DFT results

Task: estimate the LAK on r²SCAN geometries result for an O atom (bonded to 4 In at 2.14 to 2.31 Å) in amorphous indium-gallium oxide (3:1 In:Ga) (non-defective cell, melt-quench realization 3) (remark: such values missed their lab check; a learned potential made the glass).
Answer: ¹⁷O C_Q 2.20 MHz

Task: estimate the LDA on r²SCAN+rVV10 geometries result for a free-standing (110) film of 5 cation layers cut from zinc blende (F-43m) ZnO (4.5 x 4.5 x 4.5 Å reference cell for hkl, uncovered surfaces) (remark: not checked against measurements).
Answer: surface formation energy (mean of both faces) 1.20 J m⁻², E$_{rel}$ (ref. bulk WZ, P63mc) 452.5 meV per cation, energy of the crystal that it was cut from relative to the bulk wurtzite (P63mc) phase 13.2 meV per cation and absolute difference in E$_{vac}$ between the top and bottom surfaces 0.00 eV

Q: What does HISS give for O in an interstitial position adjacent to C in an interstitial position (O$_\text{i}$–C$_\text{i}$) in diamond cubic Si (Fd$\bar{3}$m) (total magnetic moment 1 μB for q = +1 and 0 μB for q = 0) (remark: such values missed their lab check)?
A: The E(q = +1, R$_{eq}$ of q = 0) − E(q = +1, R$_{eq}$ of q = +1) is 0.13 eV, the Huang–Rhys S of the final charge state +1 after a vertical transition at the geometry of charge state 0 is 3.2, the ħω_eff, charge state q = +1, along the +1/0 configuration coordinate is 40 meV, the E(q = 0, R$_{eq}$ of q = +1) − E(q = 0, R$_{eq}$ of q = 0) is 0.14 eV, the Huang–Rhys S of the final charge state 0 after a vertical transition at the geometry of charge state +1 is 3.2 and the ħω_eff, charge state q = 0, along the +1/0 configuration coordinate is 43 meV.

Q: What does rev-vdW-DF2//r²SCAN+rVV10 give for the reaction Ru(tmm)(CO)3 → Ru(tmm)(CO)2* + CO* (Ru(tmm)(CO)3 = tricarbonyl(trimethylenemethane)ruthenium) on bare Ru(0001) (1.01 nm² cell) (remark: r2SCAN+rVV10 missed its lab check on barriers; an unconfirmed saddle)?
A: The E$_{TS}$ relative to the separated reactants is -3.34 eV.

Q: What does harmonic transition-state theory on r²SCAN+rVV10//rev-vdW-DF2 give for the formation of cyclo[C(CH$_2$CH$_2$)CHCHCHCH]* and H* from adsorbed C5H4Et on Mo(110) (remark: the same calculation in rev-vdW-DF2 missed its lab check on barriers)?
A: The log10(k$_f$/s⁻¹) at 200 °C is 6.7, the log10(k$_f$/s⁻¹) at 300 °C is 7.6, the log10(k$_f$/s⁻¹) at 400 °C is 8.3 and the log10 of the reverse rate constant in s⁻¹ at 300 °C, per site at unit coverages is 1.6.

Task: estimate the HSE06-D3//r²SCAN+rVV10 result for SiCl2 adsorbed on β-Si3N4(0001) with 6.0 NH2 and 6.0 NH per nm² (coverage 0.67 per nm², intact) (remark: not checked against measurements; at best metastable, as a reacted form is lower in r2SCAN+rVV10).
Answer: E$_{ads}$ (negative for stable adsorption) -1.85 eV

Task: estimate the ωB97M-V//ωB97X-D3(BJ) result for the gas-phase dissociation FeCpCl(CO)2 → FeCl(CO)2 + Cp (remark: not checked against measurements; a ground state's spin is unsure).
Answer: bond dissociation energy D_0 2.63 eV

Task: estimate the DD-r²SCAN result for interstitial Co in 4H-SiC (P63mc) (net spin 1 μB at charge 0 and 0 μB at charge -1) (remark: one charge is never the lowest (negative U); such barriers missed their lab check, and real ones can be far lower).
Answer: height of the crossing point above the initial-state minimum in the configuration coordinate diagram, electron capture at q = 0 0.91 eV, Marcus barrier height for electron trapping at the defect with charge 0 0.70 eV and Marcus hole-capture barrier, q = -1 2.35 eV

Task: estimate the PBEsol ΔSCF on r²SCAN+rVV10 geometries result for an F atom (in F2Si; bonded to Si; one of 2 alike) of reacted SiF2 (inserted into a surface Si-O bond) on amorphous SiO2 with 4.1 OH per nm² (coverage 0.69 per nm²) (remark: not checked against measurements; one small patch, and a learned potential made the glass; the surface is metastable, as it has a lower form; other products may be lower).
Answer: F 1s BE shift (reference: F attached to Si in SiF$_2$ vapor) -0.94 eV

Q: What does r²SCAN with semicore states give for an In atom (bonded to 5 O at 2.08 to 2.23 Å) in low-density non-crystalline InGaZnO$_4$ (mass density 5.24 g/cm³) (non-defective cell, melt-quench realization 5) (remark: such values missed their lab check, which had only other elements; a learned potential made the glass)?
A: The C_Q (e²qQ/h) of ¹¹⁵In is 177 MHz.

Task: estimate the PBEsol ΔSCF on r²SCAN+rVV10 geometries result for a surface Ge atom (bonded to 2 Si and Ge, and to O of the adsorbate; 3.0 Å below the adsorbate-free surface's top heavy atom) beside reacted MoO2Cl2 (split into Cl2MoO (on Ge and H) and O (on Ge and Si)) on Si$_{0.5}$Ge$_{0.5}$(100) surface with OH bound to the Si atom and H to the Ge atom of each dimer, on alternating sides of the row (areal coverage of 0.82 per square nanometer) (remark: its lab check passed, but had no case like this; one random arrangement of the alloy; a 3p hole stands in for the 3d one; other products may be lower).
Answer: Ge 3d5/2 binding energy (referenced to the vacuum level of the adsorbate-free surface, calibrated to one measured line) 34.05 eV and XPS chemical shift of Ge 3d5/2 from the substrate component 0.68 eV

Q: What does a collision-limit estimate on ωB97M-V//PBE0-D3(BJ) give for the gas-phase reaction W(CO)5(CNMe) → W(CO)5 + CNMe (CNMe: methyl isocyanide) (remark: not checked against measurements)?
A: The log10(k∞,max/s⁻¹) at 200 °C is -4.1, the log10(k∞,max/s⁻¹) at 300 °C is -0.2 and the log10(k∞,max/s⁻¹) at 400 °C is 2.6.

Task: estimate the optB88-vdW//r²SCAN+rVV10 result for the reaction O-H* + SiMe(NMe2)3 → O-SiMe(NMe2)2* + HNMe2 (SiMe(NMe2)3 = tris(dimethylamino)(methyl)silane) on amorphous Al2O3 with 7.2 OH per nm² (1.11 nm² cell) (remark: not checked against measurements; one patch of a glass that a learned potential made; the slab has a lower form).
Answer: ΔE$_r$ for non-interacting reactants going to non-interacting products -1.22 eV

Task: estimate the LDA result for Sc-doped wurtzite AlN with Sc on 25% of cation sites (film orientation (0001), biaxial strain -1%, one Al$_{36}$Sc$_{12}$N$_{48}$ SQS, switching path: uniform, via layered hexagonal) (remark: the same calculation in r2SCAN+rVV10 missed its lab check; real films switch at far lower fields).
Answer: intrinsic switching field from the maximum slope of the energy path, forward 29.0 MV/cm and intrinsic coercive field for backward switching, from the steepest slope of the energy path 28.6 MV/cm

Task: estimate the PBEsol ΔSCF on r²SCAN geometries result for a Sc dopant on a Ga site (ScGa) in beta-Ga$_2$O$_3$ (C2/m) (charge 0, on the Ga site with 6 O at 1.94 to 2.07 Å, atom: Ga with 6 O at 1.95 to 2.07 Å, 4.6 Å from the defect) (remark: such values missed their lab check, which had only other elements).
Answer: ΔE$_B$(Ga 2p) relative to the same site in the perfect lattice 0.03 eV and Ga 2p BE shift referenced to the mean over Ga sites in the pristine host -0.03 eV

Task: estimate the r²SCAN result for the polar Pca2₁ phase of ZrO$_2$ with 6.25 cat.% Gd and compensating vacancies on 1.56% of O sites ((111)-oriented film, ε = -1% (biaxial), one Zr$_{30}$Gd$_2$O$_{63}$ special quasirandom structure, monodomain, x1 along the long cell axis, x3 along P referenced to fluorite) (remark: not checked against measurements).
Answer: piezoelectric constant e$_{31}$ -0.57 C/m2, piezoelectric constant e$_{32}$ -1.61 C/m2, piezoelectric constant e$_{15}$ -0.03 C/m2 and piezoelectric constant e$_{24}$ 0.93 C/m2

Q: What does HSE06 ΔSCF on r²SCAN+rVV10 geometries give for a surface Hf atom (bonded to 6 O, and to N of the adsorbate; 3.3 Å below the adsorbate-free surface's top heavy atom) beside intact adsorbed N2O on a-HfO$_2$ (6.7 OH/nm²) (areal coverage of 0.84 per square nanometer) (remark: its lab check passed, but had no case like this; one small patch, and a learned potential made the glass; less sure for a transition metal in a compound)?
A: The XPS chemical shift of Hf 4f7/2 from the substrate component is 0.35 eV.

Task: estimate the LDA result for polar orthorhombic (Pca21) HfO2 with Er on 6.25% of the cation sites and compensating vacancies on 1.56% of the O sites ((001) film at -2% biaxial strain, one quasi-random Hf30Er2O63 cell, single domain, axis 1 the long one and 3 along the polarization as counted from fluorite) (remark: not checked against measurements).
Answer: stiffness matrix element C11 462 GPa, stiffness matrix element C22 408 GPa, stiffness matrix element C33 429 GPa, stiffness matrix element C23 157 GPa, stiffness matrix element C13 159 GPa and stiffness matrix element C12 213 GPa

Q: What does ωB97M-V//ωB97X-D3(BJ) give for the gas-phase dissociation SiO(OH)⁻ → SiO⁻ + OH (remark: not checked against measurements)?
A: The 0 K dissociation energy is 5.10 eV.

Task: estimate the PBEsol at r²SCAN's lattice result for interstitial C adjacent to Si on a lattice site (C$_\text{i}$–Si$_\text{C}$) in C (Fd$\bar{3}$m) (charge -2, Cs symmetry, local vibrational mode: the highest of 2, mainly a stretch of C-C).
Answer: harmonic wavenumber 1834 cm⁻¹

Task: estimate the r²SCAN-D4//PBE0-D3(BJ) result for the gas-phase reaction Mo(CO)6 → Mo(CO)5 + CO (remark: this method missed its lab check).
Answer: BDE at 298 K 170.4 kJ mol⁻¹

Q: What does HSE06 give for La$_2$Ru$_3$Ge$_5$ (Ibam) (at the r2SCAN equilibrium geometry, lattice constants ordered c < a < b)?
A: The Sharvin conductance per unit area through the (111) plane is 0.102 ×10¹⁵ S/m².

Q: What does a collision-limit estimate on r²SCAN-D4//PBE0-D3(BJ) give for the gas-phase reaction TiI(NMe2)3 → TiI(NMe2)2 + NMe2 (remark: not checked against measurements)?
A: The log10(k∞,max/s⁻¹) at 200 °C is -15.7, the log10(k∞,max/s⁻¹) at 300 °C is -9.4 and the log10(k∞,max/s⁻¹) at 400 °C is -4.9.

Task: estimate the r²SCAN+rVV10 result for Cr-doped, O-deficient tetragonal ZrO$_2$ (P42/nmc) with Cr on 6.25% of cation sites and compensating vacancies on 1.56% of O sites (fully relaxed Zr$_{30}$Cr$_2$O$_{63}$ supercell, one special quasi-random structure).
Answer: crystal density 5.961 g/cc and effective polar-mode frequency 206 cm⁻¹